Calculated properties

Task: estimate the LAK on r2SCAN geometries result for a Ga atom (bonded to 4 O; 3.92 Å from the defect) at an O vacancy (charge 0; the missing O was bonded to 3 In; nearest metals In at 1.6 Å, In at 2.2 Å, In at 2.6 Å, In at 2.8 Å and Ga at 3.0 Å) in amorphous In-Ga oxide (In:Ga = 3:1) (remark: such values missed their lab check; a learned potential made the glass).
Answer: ⁷¹Ga quadrupolar coupling constant C_Q 11.3 MHz

Q: What does PBEsol give for one Au adatom on strained Ta(110) (ε_xx = ε_yy = +1.5%) (remark: the same calculation in r2SCAN+rVV10 missed its lab check on metal adatoms)?
A: The atomic adsorption energy with respect to the isolated atom (negative means binding) is -4.628 eV.